Calculated properties

Within HSE06+D3, monoclinic NbTaI₆Br₂ [C2, no. 5] (remark: doubtful) is found to have a hole mass (harmonic mean over directions) of 0.727 m_e. orthorhombic Ta₂LuLaN₄O₂ [Fmm2, no. 42] was studied in mBEEF, where its electron effective mass equals 0.46 electron masses. Within HSE06, scheelite-type BaMoO4 [I41/a] (-1.5% uniaxial strain along [100]) is found to have a lattice constant c of 12.83 Å, a density of 4.906 g/cm³, a mean distance to the nearest neighbour of 1.926 Å, a shortest distance from Ba to its first shell of neighbours of 2.753 Å, a longest distance from Ba to its first shell of neighbours of 2.792 Å and a mean transverse strain of 0.561 %. Measurements on unstrained BaMoO4 (scheelite, I41/a) find a density of 4.975 g/cm³. Measurements on unstrained BaMoO4 (tetragonal, I41/a) find a = 5.58, c = 12.82 Å. Within PBEsol, In4PAsBiSb [Pm] is found to have a volume of 31 Å³ per atom. orthorhombic Ga₂PtCe [Cmcm, no. 63] was studied in PBEsol, where its volume equals 18 Å³ per atom. tetragonal HfOSe [P4/nmm, no. 129] (biaxially strained by -0.75% in the (110) plane) was studied in r2SCAN, where its volume equals 15 Å³ per atom. CS2 [Cmce] (at 1 GPa) was studied in LDA, where its volume equals 20 Å³ per atom. Within OFR2, trigonal Nb₂W₂CN [P3m1, no. 156] is found to have a formation energy of -0.4 eV per atom.